{"formula": "ordered Ga0.4Sc0.6N", "sg": "R3m", "case": "using the Ga2Al3N5 cell parameters", "xc": "r2SCAN", "mean distance to the nearest neighbour [Å]": 1.884, "mean distance from the Sc site to its 4 nearest neighbours [Å]": 1.947}
{"formula": "SrCa3Ge4", "sg": "Cm", "case": "-1% uniaxial strain along [100]", "xc": "r2SCAN", "density of states within about 0.2 eV of the Fermi level [states/eV per atom]": 0.353, "energy relative to the unstrained cell [meV/atom]": 0.674, "uniaxial stress, positive in tension [GPa]": -0.902}
{"formula": "C1 N1 Zr2", "sg": "Pmmn", "xc": "r2SCAN", "density [g/cm³]": 6.881, "mean distance to the nearest neighbour [Å]": 2.304, "lattice constant a [Å]": 3.290, "lattice constant b [Å]": 4.639, "lattice constant c [Å]": 6.592, "mean distance from the Zr site to its 6 nearest neighbours [Å]": 2.326}
{"formula": "Cd3 Hg3 Se1 Te5", "sg": "Pmm2", "xc": "PBEsol", "volume [Å³ per atom]": 33.3}